Calculations on a surface Zr atom (bonded to 6 O, and to Cl of the adsorbate; 1.3 Å below the adsorbate-free surface's top heavy atom) beside intact adsorbed AlMe2Cl on bare monoclinic ZrO2(-111) (coverage 0.75 per nm²) with PBEsol ΔSCF on r²SCAN+rVV10 geometries (remark: its lab check passed, but had no case like this; less sure for a transition metal in a compound) yield a Zr 3d5/2 CLS relative to the substrate component of 0.05 eV.